Computed values

LDA predicts that SrTiIrAl (F-43m) (remark: without LO-TO splitting) has a highest phonon wavenumber at q = 0 (without LO–TO splitting) of 281 cm⁻¹.
PBEsol+DMFT gives VFe2Ge (I4/mmm) a largest persistent d-electron local moment in the paramagnet of 0.566 μ_B, a largest unscreened (instantaneous) d-shell local moment of 1.756 μ_B and a quasiparticle mass enhancement factor m*/mb of 1.879.